Simulation summary

compound  symmetry  case  theory  remark  result
amorphous SiO₂ with 4.1×10¹⁴ OH/cm²  -  H2 adsorbed on a full inhibitor layer of acetic acid (bound by AcOH + OH* → C2H3O2* + H2O; 3.4 per nm²), 1.45 nm² cell  transition-state theory on optB88-vdW//r2SCAN+rVV10  r2SCAN+rVV10 missed its lab check on layers' densities and losses; one patch of a glass that a learned potential made; the slab has a lower form  activation energy for molecular desorption from the Arrhenius equation at 250 °C 0.06 eV; 150 °C rate constant for desorption as the intact molecule, as log10(k/s⁻¹) 12.1; 250 °C rate constant for desorption as the intact molecule, as log10(k/s⁻¹) 12.3; 350 °C rate constant for desorption as the intact molecule, as log10(k/s⁻¹) 12.3; 450 °C rate constant for desorption as the intact molecule, as log10(k/s⁻¹) 12.4
As in place of one N atom 2.1 Å below the TiN(100) surface  -  -  BEEF-vdW on rescaled rev-vdW-DF2 geometries  the same calculation in rev-vdW-DF2 missed its lab check on pure metals; reference state: run without spin, though it may be magnetic  ΔE_seg (this site minus the equivalent site at 4.3 Å depth) -0.10 eV
the bcc W(001) / 4 atomic planes of rock-salt TiN(001) / bcc W(001) junction  -  listed from the bottom up, strained by up to 2.9%, close-packed rows parallel  r2SCAN + Landauer transport  this method missed its lab check on sharp joins of pure metals; an idealized interface; it has moments that may be an artifact  AR 6.94 fΩ m²; mean probability of electron backscattering at the interface 86.7 %; Landauer conductance per unit area 0.1249 ×10¹⁵ S/m²
m-HfO₂  -  Hf-site Nb, charge -1, spin 1, about C1 symmetry, nucleus: Nb with 7 O at 2.11 to 2.28 Å, part of the defect and with the most spin  DD-PBE0 on HSE06 geometries  transition-metal guests' couplings missed their lab check; the orbital term is left out, and may be large  A_dip(⁹³Nb) in the convention A∥ = A_iso + 2A_dip 25.8 MHz
amorphous Ga2O3  -  17 O atoms (those within 4 Å of the defect) at an O vacancy holding two H (charge 0; as two H on metals; the missing O was bonded to 4 Ga; nearest metals Ga at 1.8 Å, Ga at 2.1 Å, Ga at 2.2 Å, Ga at 2.3 Å and Ga at 3.2 Å)  DFT-r2SCAN  not checked against measurements; a learned potential made the glass  mean O 1s binding energy shift in the initial-state approximation, relative to the same atoms without the defect 0.06 eV
the reaction CH2CH* → CH2C* + H* on Si-terminated hexagonal MoSi2(10-11)  -  -  rev-vdW-DF2  -  carbon-hydrogen distance in the activated complex (bond being broken) 1.59 Å; abs(ν_imag) at the TS, rigid slab 1081 cm-1; Q_ads^TS (Bader, net) -1.41 e; ZPE correction to the forward barrier -0.18 eV
tetragonal yttrium rhodium silicide YRh₂Si₂  I4/mmm  r2SCAN structure  LAK + Boltzmann transport with a constant mean free path  the same calculation in r2SCAN missed its lab check  ordinary RH at 295 K (H ∥ a, low-field limit, negative if electron-like) 4.50 ×10⁻¹⁰ m³/C; initial slope dρ_H/dB of the ordinary Hall resistivity at 295 K for B ∥ c (negative if electron-like) 3.63 ×10⁻¹⁰ m³/C; ordinary Hall coefficient R0 in the weak-field limit at 295 K, averaged over directions (negative for electron-like carriers) 4.21 ×10⁻¹⁰ m³/C
gas-phase reaction SiBr(CH3)3 → SiBr(CH3)2 + CH3  -  -  r2SCAN-D4//PBE0-D3(BJ)  not checked against measurements  enthalpy of reaction at 298 K 354.8 kJ/mol
CdTe  F-43m  30° Shockley partial, Burgers vector 1/6⟨112⟩, line along ⟨110⟩, glide plane (111), core structure: shuffle set, without the glide set's core column, dipole array with cores 21 Å apart  dielectric-dependent r2SCAN hybrid on r2SCAN geometries  the same calculation in HSE06 missed its lab check; the cell has little or no gap, so it may not be converged  E_HOMO − E_VBM(bulk) over both dislocation cores, with bulk Eg = 1.82 eV 0.94 eV; LUMO energy above the bulk valence-band edge, both cores considered, with a bulk bandgap of 1.82 eV 1.43 eV
gallium nitride GaN  -  Ga-site Sb, charge +2, no free-carrier scattering, 1e20 defects/cm³, 300 K, relaxation-time approximation  HSE06 (partly with r2SCAN force constants) + T-matrix and Boltzmann transport  the same calculation in r2SCAN missed its lab check on dopants that give free carriers; the defect's scattering is probably a little low  cut-off frequency below which phonon modes account for 50% of the lattice heat conduction 2.3 THz; cutoff phonon mean free path for 50% accumulation of κ_lat 780 nm
gas-phase reaction CaI2 → CaI + I  -  -  a collision-limit estimate on PBE0-D3(BJ)  not checked against measurements  common logarithm of an upper bound on the high-pressure-limit rate constant in s⁻¹ at 200 °C -22.3; common logarithm of an upper bound on the high-pressure-limit rate constant in s⁻¹ at 300 °C -15.6; common logarithm of an upper bound on the high-pressure-limit rate constant in s⁻¹ at 400 °C -10.8
an isolated pair of neutral F and Ru atoms  -  lowest electronic state found, spin-unrestricted  scalar-relativistic r2SCAN  -  twice the total spin projection (2S_z) at 0.5 Å 3; twice the total spin projection (2S_z) at 0.6 Å 1; twice the total spin projection (2S_z) at 0.7 Å 1; twice the total spin projection (2S_z) at 0.8 Å 1; twice the total spin projection (2S_z) at 0.9 Å 1; twice the total spin projection (2S_z) at 1 Å 1
free-standing (001) slab of polar orthorhombic (Pca21) HfO₂ with 6 cation layers  -  polar axis c, 1×2 cell, with 2 × (OH⁻ added on the positive face and H⁺ added on the negative face), doped with 1 Ce for Hf per 52 Å² cell, dopants in the outermost cation layer at the polarization's positive face  r2SCAN on r2SCAN+rVV10 geometries  not checked against measurements  solution energy (taking up fluorite CeO2 and giving off monoclinic HfO2) -0.392 eV per Ce
a-Al₂O₃ with OH coverage of 7.2 nm⁻²  -  F atom (bonded to Al of the surface) of reacted HF (split into F (on Al) and H (on O)), coverage 0.90 per nm²  HSE06 ΔSCF on r2SCAN+rVV10 geometries  its lab check passed, but had no case like this; one small patch, and a learned potential made the glass; the surface is metastable, as it has a lower form; other products may be lower  F 1s binding energy (referenced to the vacuum level of the adsorbate-free surface, calibrated to one measured line) 689.86 eV
aqueous reaction Si(NH₂)₂F-NHSiH₃ + HF₂⁻ (Si–N scission, SiN_x cluster model)  -  4 further explicit waters, etchant at 1 mol/L, an alternative to the lowest path found, associative path  PBE0-D3(BJ)/SMD//B3LYP-D4  this method missed its lab check; ωB97M-V's Si-N barriers are far below those from measured etch rates  Gibbs energy of activation at 25 °C taken as the largest increase from the reactants or any preceding minimum 48.0 kJ/mol
isolated neutral S–Sr diatomic system  -  lowest electronic state found  scalar-relativistic r2SCAN  -  energy of the HOMO with the atoms 0.2 Å apart -5.77 eV; energy of the HOMO with the atoms 0.25 Å apart -6.62 eV; energy of the HOMO with the atoms 0.3 Å apart -6.70 eV; energy of the HOMO with the atoms 0.35 Å apart -5.44 eV; energy of the HOMO with the atoms 0.4 Å apart -4.59 eV; energy of the HOMO with the atoms 0.45 Å apart -3.91 eV